r2SCAN meta-GGA gives Ba2LaPdO6 (Fm-3m) a calculated E_gap of 0.00 eV.

DFT (PBEsol) gives BaCFO₃Rb (P6̄m2) (remark: doubtful) a reciprocal of the direction-averaged inverse hole effective mass of 5.041 mₑ.